According to r2SCAN, TaMo (space group P4/mmm) (periodic 3/3 multilayer) has a (ρλ)_c of 12.09 10⁻¹⁶ Ω m².
At the r2SCAN level, TiWGe4 (space group P4/mmm) shows a (ρλ)_c of 21.28 10⁻¹⁶ Ω m².
At the r2SCAN level, LaRu2Si2 (space group I4/mmm) shows a (ρλ)_c of 10.30 10⁻¹⁶ Ω m².
At the PBEsol level, ZrTa2C3 (space group I4/mmm) shows a (ρλ)_c of 8.799 10⁻¹⁶ Ω m².